First-principles data

According to harmonic transition-state theory on RPBE//rev-vdW-DF2, the reaction Mo((CH3)3CN)(N(CH3)2)* → Mo((CH3)3CN)* + N(CH3)2* on Mo/Si-terminated tetragonal MoSi2(110) has a log10 of the forward rate constant in s⁻¹ (200 °C) of -3.3, a log10 of the forward rate constant in s⁻¹ (300 °C) of -0.5, a log10 of the forward rate constant in s⁻¹ (400 °C) of 1.5 and a log10 of the backward rate constant in s⁻¹ (300 °C, per site at unit coverages) of 7.1.
According to harmonic transition-state theory on r2SCAN+rVV10//rev-vdW-DF2, cyclo[C(CH3)CH2CH2CHCH]* → MeCpH* + H* on Ir(100) (MeCpH: 1-methylcyclopentadiene) (remark: the same calculation in rev-vdW-DF2 missed its lab check on barriers) has a log10 of the forward rate constant in s⁻¹ (200 °C) of 13.0, a log10 of the forward rate constant in s⁻¹ (300 °C) of 13.1, a log10 of the forward rate constant in s⁻¹ (400 °C) of 13.1 and a log10 of the backward rate constant in s⁻¹ (300 °C, per site at unit coverages) of 3.8.
At the harmonic transition-state theory on optB88-vdW//rev-vdW-DF2 level, the reaction Rh(cyclo[CH2CH2CHCHCH2CHCHCH])(acac)* → Rh(acac)* + cyclo[CH2CH2CHCHCH2CHCHCH]* on Rh(211) (acac: acetylacetonate) (remark: the same calculation in rev-vdW-DF2 missed its lab check on barriers; an adsorbate's ring lies on the surface, and has nearly left its metal) shows a log10 of the forward rate constant in s⁻¹ (200 °C) of 7.3, a log10 of the forward rate constant in s⁻¹ (300 °C) of 8.2 and a log10 of the forward rate constant in s⁻¹ (400 °C) of 8.9.
At the harmonic transition-state theory on RPBE//rev-vdW-DF2 level, the reaction Ti(N(CH3)2)3(Cp)* → Ti(N(CH3)2)3* + (Cp)* on Si-terminated C54-TiSi2(111) precovered with 13.2 H per nm² (supercell area of 1.82 nm²) (remark: the surface itself rearranges; the layer rearranges into a lower form than its reference; counts from the reactant's rearranged layer; the top may be too high, as its layer is in a higher form than the reactant's; the search may have missed a lower arrangement of the layer; may include a further rebuilding of the surface; may be too fast, as any rise to the separated fragments isn't counted; the reactant is unbound in this method, so this means little) shows a log10 of the forward rate constant in s⁻¹ (200 °C) of -9.2, a log10 of the forward rate constant in s⁻¹ (300 °C) of -5.3 and a log10 of the forward rate constant in s⁻¹ (400 °C) of -2.6.
According to harmonic transition-state theory on r2SCAN+rVV10//rev-vdW-DF2, Ni(CH3N(CH3)CH2C(CH3)O)* → Ni* + CH3N(CH3)CH2C(CH3)O* on the Al-terminated Ni2Al3(10-11) surface (remark: the same calculation in rev-vdW-DF2 missed its lab check on barriers; the saddle has no imaginary mode on a rigid slab; an earlier saddle may be higher) has a log10 of the forward rate constant in s⁻¹ (200 °C) of 3.1, a log10 of the forward rate constant in s⁻¹ (300 °C) of 4.7 and a log10 of the forward rate constant in s⁻¹ (400 °C) of 5.8.
According to harmonic transition-state theory on optB88-vdW//rev-vdW-DF2, the reaction Al(N(CH3)2)(acac)* → Al(acac)* + N(CH3)2* on Al-terminated NiAl(100) (acac: acetylacetonate) (remark: the same calculation in rev-vdW-DF2 missed its lab check on barriers) has a log10 of the forward rate constant in s⁻¹ (200 °C) of 2.8, a log10 of the forward rate constant in s⁻¹ (300 °C) of 4.5, a log10 of the forward rate constant in s⁻¹ (400 °C) of 5.7 and a log10 of the backward rate constant in s⁻¹ (300 °C, per site at unit coverages) of 8.2.
According to harmonic transition-state theory on r2SCAN+rVV10//rev-vdW-DF2, the reaction AlH(CH3)2* → Al(CH3)2* + H* on Al-terminated RuAl(100) precovered with 1.9 dmbd per nm² (1.61 nm² cell, dmbd: 2,3-dimethylbutadiene) (remark: the same calculation in rev-vdW-DF2 missed its lab check on clean surfaces' barriers) has a log10 of the forward rate constant in s⁻¹ (200 °C) of 0.0, a log10 of the forward rate constant in s⁻¹ (300 °C) of 2.4, a log10 of the forward rate constant in s⁻¹ (400 °C) of 4.1 and a log10 of the reaction probability per collision from the gas (300 °C, if the layer doesn't block it) of -0.1.
According to harmonic transition-state theory on r2SCAN+rVV10//rev-vdW-DF2, the reaction Co(iPr-dad)2* → Co(CH3CH(CH3)NCHCNCH(CH3)CH3)(iPr-dad)* + H* on Si-terminated CoSi2(111) precovered with 5.4 Cl per nm² (1.49 nm² cell, iPr-dad: 1,4-diisopropyl-1,4-diazabutadiene) (remark: the same calculation in rev-vdW-DF2 missed its lab check on clean surfaces' barriers; the barrier may be too high, as the path starts above the reactants' lowest state; may be too fast, as any rise to the separated fragments isn't counted) has a log10 of the forward rate constant in s⁻¹ (200 °C) of 7.1, a log10 of the forward rate constant in s⁻¹ (300 °C) of 8.2 and a log10 of the forward rate constant in s⁻¹ (400 °C) of 9.0.
At the harmonic transition-state theory on r2SCAN+rVV10//rev-vdW-DF2 level, the reaction CH3CH2I* → C2H5* + I* on Mo(110) precovered with 1.1 PhMe per nm² (1.75 nm² cell) (remark: the same calculation in rev-vdW-DF2 missed its lab check on clean surfaces' barriers; further bonds break past the saddle) shows a log10 of the forward rate constant in s⁻¹ (200 °C) of 12.3, a log10 of the forward rate constant in s⁻¹ (300 °C) of 12.4, a log10 of the forward rate constant in s⁻¹ (400 °C) of 12.4 and a log10 of the backward rate constant in s⁻¹ (300 °C, per site at unit coverages) of -7.7.
At the harmonic transition-state theory on r2SCAN+rVV10//rev-vdW-DF2 level, the bond-breaking step CHCHCHC* → CHCHC* + CH* on the Al/Cu-terminated (101) slab of θ-CuAl2 (remark: the same calculation in rev-vdW-DF2 missed its lab check on barriers) shows a log10 of the forward rate constant in s⁻¹ (200 °C) of -3.9, a log10 of the forward rate constant in s⁻¹ (300 °C) of -1.0, a log10 of the forward rate constant in s⁻¹ (400 °C) of 1.1 and a log10 of the backward rate constant in s⁻¹ (300 °C, per site at unit coverages) of 0.8.
According to harmonic transition-state theory on rev-vdW-DF2, the step AlI* → Al* + I* on the Al/Co-terminated CoAl(110) surface with a P precoverage of 5.5 nm⁻² (supercell area of 0.91 nm²) (remark: this method missed its lab check on clean surfaces' barriers; the program warned about an electronic state) has a log10 of the forward rate constant in s⁻¹ (200 °C) of 0.0, a log10 of the forward rate constant in s⁻¹ (300 °C) of 2.1 and a log10 of the forward rate constant in s⁻¹ (400 °C) of 3.6.
At the harmonic transition-state theory on RPBE//rev-vdW-DF2 level, the fragmentation of surface-bound Mo(NH3)P(PF3)3 into surface-bound Mo(NH3)P(PF3)2 and PF3 on the (001) face of beta-Mo2N terminated by molybdenum and nitrogen shows a log10 of the forward rate constant in s⁻¹ (200 °C) of 5.6, a log10 of the forward rate constant in s⁻¹ (300 °C) of 7.1, a log10 of the forward rate constant in s⁻¹ (400 °C) of 8.2 and a log10 of the backward rate constant in s⁻¹ (300 °C, per site at unit coverages) of -1.5.